DFT results

Task: estimate the r2SCAN+rVV10 result for the reaction BCl3 → BCl2* + Cl* (dissociative adsorption) on bare wurtzite ZnO(10-10) (1.34 nm² supercell).
Answer: position of the slab's highest filled level on the vacuum scale prior to the reaction step -5.91 eV, vacuum-referenced LUMO level of the slab prior to the reaction -4.68 eV and Δμ_⊥ per cell (TS minus unreacted surface, positive toward vacuum) -0.24 e Å

Task: estimate the r2SCAN+rVV10 result for the reaction O-Sn(NMe2)3* + H2O2 → O-Sn(NMe2)2(OOH)* + HNMe2 (co-reactant's ligand exchange; following O-H* + Sn(NMe2)4 → O-Sn(NMe2)3* + HNMe2; the grafted Sn is bonded to one O of the surface) on α-cristobalite SiO2(101) with 4.9 single silanols per nm² (1.63 nm² cell).
Answer: position of the slab's highest filled level on the vacuum scale prior to the reaction step -5.10 eV, vacuum-referenced LUMO level of the slab prior to the reaction -1.63 eV and Δμ_⊥ per cell (TS minus unreacted surface, positive toward vacuum) 0.31 e Å

Q: What does r2SCAN+rVV10 give for the etch step *GaF + *NH + HF(g) + H2O(g) → *GaF-F + *NH-H + H2O(g) (HF splitting its H-F bond over GaF and NH, with H2O as the proton's relay) on GaN(10-10), with one F on each top Ga and one H on each top N (0.99 nm² cell)?
A: The vacuum-referenced highest occupied eigenvalue of the slab prior to the step is -8.09 eV, the E_LUMO − E_vac of the slab before reaction is -5.19 eV, the highest occupied energy level of the slab relative to vacuum after the reaction step and removal of any gaseous product is -8.35 eV and the slab LUMO energy vs. vacuum after reaction, with any gas-phase product removed is -5.45 eV.

Task: estimate the r2SCAN+rVV10 result for the reaction SiH2Cl2 → SiH2Cl* + Cl* (dissociative adsorption) on clean monoclinic ZrO2(-111) (1.33 nm² supercell).
Answer: position of the slab's highest filled level on the vacuum scale prior to the reaction step -6.88 eV, vacuum-referenced LUMO level of the slab prior to the reaction -2.72 eV and outward dipole moment change of the cell, from the pre-step surface to the adsorbed products -0.26 e Å

Task: estimate the r2SCAN+rVV10 result for the etch step (*Si)(*SiH)2SiH + H2O2(g) → (*Si)(*SiH)SiH(OH) + *SiH(OH) (H2O2 breaking the Si-Si chain bond) on Si(110), with one H on each top Si atom (1.25 nm² cell) (remark: its k-points omit Γ, so the gap may be too wide).
Answer: vacuum-referenced highest occupied eigenvalue of the slab prior to the step -5.31 eV, E_LUMO − E_vac of the slab before reaction -3.23 eV, highest occupied energy level of the slab relative to vacuum after the reaction step and removal of any gaseous product -5.28 eV and slab LUMO energy vs. vacuum after reaction, with any gas-phase product removed -3.23 eV